DFT results

| compound | space group | system | method | remark | result |
|---|---|---|---|---|---|
| Rb₂LaInTe₄ | P2/m | - | HSE06 | - | electron effective mass 0.16 m_e |
| CaTiBr₆ | R3̄ | - | r2SCAN | - | onset of strong absorption (10 per μm) 1.882 eV; reflectance at 589 nm 30.68 %; refractive index at 589 nm 2.898; extinction coefficient at 589 nm 1.236; refractive index at 193 nm 1.493; extinction coefficient at 193 nm 0.621 |
| Ni₅GaP | P4/mmm | -1% biaxial strain in the (100) plane | PBEsol+DMFT | - | largest lasting moment of a d shell in the paramagnet 0.035 μB; largest instantaneous moment of a d shell 0.991 μB; mass enhancement of the quasiparticles 1.321 |
| Ba3In2O6 | I4/mmm | +1.5% uniaxial strain along [100] | optB88-vdW | - | electron effective mass 0.30 m_e |
| Ba2MnSe4 | Fmmm | -3% uniaxial strain along [100] | BEEF-vdW | not the ground state | largest spin moment on one atom 3.107 μB |
| Ag₃AuIn₈ | I4₁22 | - | PET-MAD-S 1.6 (machine-learned potential) | - | volume 22.5 Å³/atom |
| Cd4SSeTe2 | I-42m | - | PBEsol | - | volume 29.9 Å³/atom |
| MnIr₂Al₄ | R3̄m | - | MACE-MPA-0 (machine-learned potential) | - | lowest optical phonon at the zone centre (negative if imaginary) 78.92 cm⁻¹ |
| Ga2AlP3 | Cm | - | WC | - | theoretical smallest direct gap 1.452 eV |
| Ba2BiTaO6 | R-3 | -0.8% uniaxial strain along [11-20] | PBEsol | doubtful: the cells may differ in a second way, such as a distortion that only some of them made, so their differences needn't come from the stated change | lattice constant c 14.68 Å; density 8.121 g/cm³; mean distance to the nearest neighbour 2.161 Å; shortest distance from Ta to its first shell of neighbours 1.995 Å; longest distance from Ta to its first shell of neighbours 1.997 Å; mean transverse strain 0.434 % |
| Cd4Sn2S3Te3 | P3m1 | - | PET-OMAD-S (machine-learned potential) | - | shear modulus (Hill average) 26.00 GPa; Young's modulus (Hill average) 68.04 GPa; elastic constant C11 91.41 GPa; elastic constant C12 41.81 GPa; elastic constant C13 44.54 GPa; elastic constant C33 88.79 GPa |
| Sc₆AsP₂Sb₃ | C2/m | -1.5% biaxial strain in the (010) plane, other dimensions held | PBEsol | - | density of states within about 0.4 eV of the Fermi level 0.266 states/eV per atom; energy relative to the unstrained cell 6.191 meV/atom; mean in-plane stress, positive in tension -3.219 GPa |
| RaMoF6 | R-3m | -2% biaxial strain in the (11-20) plane | PBEsol | - | magnetic moment 0.25 μB/atom |
| InGa₄Al₂Sb₇ | R3m | -1.5% biaxial strain in the (0001) plane | PBEsol | - | theoretical band gap 0.00 eV |
| CoNiPt₂ | Pmmm | Pmmm order with 50% unlike pairs | WC | - | density of states within about 0.4 eV of the Fermi level 1.286 states/eV per atom; spin polarisation near the Fermi level -36.55 %; largest spin moment on one atom 1.917 μB |
| Mg₃Pb₄S₇ | R3̄m | +2.25% shear strain between [1-100] and [0001] | HSE06 | - | mean distance to the nearest neighbour 2.788 Å; shortest distance from Pb to its first shell of neighbours 2.911 Å; longest distance from Pb to its first shell of neighbours 2.976 Å |
| Ir₂CoPtSi₂ | P3m1 | - | r2SCAN | - | density 14.41 g/cm³; mean distance to the nearest neighbour 2.427 Å; lattice constant a 4.025 Å; lattice constant c 11.41 Å; mean distance from the Pt site to its first shell of neighbours 2.780 Å |
| scheelite-type calcium tungstate | - | +6.75% shear strain between [110] and [001] | LDA | - | theoretical smallest direct gap 3.988 eV |
| Hg₃Zn₂S₅ | R3m | +1% biaxial strain in the (11-20) plane | PBEsol | - | volume 23.1 Å³/atom |
| MgNi₂O₅ | Cmcm | spins ferromagnetic | HSE06 | - | magnetic moment 0.48 μB/atom |
| Cd₇STe₆ | R3m | - | PBEsol | - | formation energy -0.39 eV/atom |
| C₁₀H₆I₆N₂O₂ | P1̄ | - | rVV10 | - | bulk modulus 11 GPa |
| ZrTi₄Se₁₀ | P3̄m1 | - | r2SCAN+rVV10 | - | lattice constant a 3.595 Å; lattice constant c 30.44 Å; density 5.225 g/cm³; mean distance to the nearest neighbour 2.581 Å |
| PtN2 | Pa-3 | +1% uniaxial strain along [001] | LAK | - | electron effective mass 0.59 m_e |